DFT results

rhombohedral germanium carbide (GeC) in R-3m, +2.4% [0001] uniaxial strain; PBEsol on HSE06 bands + spin-orbit coupling (remark: doubtful); direction-averaged hole drift mobility at 300 K: 499.4 cm² V⁻¹ s⁻¹; hole mobility parallel to the applied stress at 300 K: 87.77 cm² V⁻¹ s⁻¹; mean transverse hole mobility μh (⊥ loading axis, T = 300 K): 705.2 cm² V⁻¹ s⁻¹
B2PSb in R3m, +1.5% uniaxial strain along [0001]; PBEsol on HSE06 bands + spin-orbit coupling (remark: doubtful); direction-averaged hole drift mobility at 300 K: 2273 cm² V⁻¹ s⁻¹; hole mobility parallel to the applied stress at 300 K: 903.5 cm² V⁻¹ s⁻¹; mean transverse hole mobility μh (⊥ loading axis, T = 300 K): 2957 cm² V⁻¹ s⁻¹
trigonal HfSiC2 in P3m1, -2.4% [1-100] uniaxial strain; PBEsol on HSE06 bands + spin-orbit coupling; direction-averaged hole drift mobility at 300 K: 81.50 cm² V⁻¹ s⁻¹; hole mobility parallel to the applied stress at 300 K: 108.5 cm² V⁻¹ s⁻¹; mean transverse hole mobility μh (⊥ loading axis, T = 300 K): 68.02 cm² V⁻¹ s⁻¹
tetragonal PTO (PbTiO3) in P4mm, under an applied pressure of 8 GPa; PBEsol on HSE06 bands + spin-orbit coupling; direction-averaged hole drift mobility at 300 K: 132.6 cm² V⁻¹ s⁻¹; in-plane (ab) hole mobility at 300 K: 161.1 cm² V⁻¹ s⁻¹; c-axis hole mobility at 300 K: 75.54 cm² V⁻¹ s⁻¹
tetragonal B2NP in I-42d, (110)-plane biaxial strain: +1%; PBEsol on HSE06 bands + spin-orbit coupling (remark: doubtful); direction-averaged hole drift mobility at 300 K: 124.2 cm² V⁻¹ s⁻¹
tetragonal ordered AlP0.5As0.5 in P-4m2, (001)-plane biaxial strain: +4.5%; PBEsol on HSE06 bands + spin-orbit coupling; direction-averaged hole drift mobility at 300 K: 417.4 cm² V⁻¹ s⁻¹; average hole mobility in the strained plane at 300 K: 307.7 cm² V⁻¹ s⁻¹; hole mobility μh normal to the plane of strain at 300 K: 636.8 cm² V⁻¹ s⁻¹